Calculated properties

Ta2Al [P63/mmc] by HSEsol+SOC → mean atomic volume 16.7 Å³ per atom
ordered W0.5Mo0.5Se1.5Te0.5 [P3m1] by HSE06+D3(BJ) → calculated band gap 0.98 eV
MoCu2 [P6/mmm] by MACE-MPA-0 (machine-learned potential) → mean atomic volume 13.0 Å³ per atom
MgSn2WO6 [R3] by AM05 → calculated Eg^dir 2.109 eV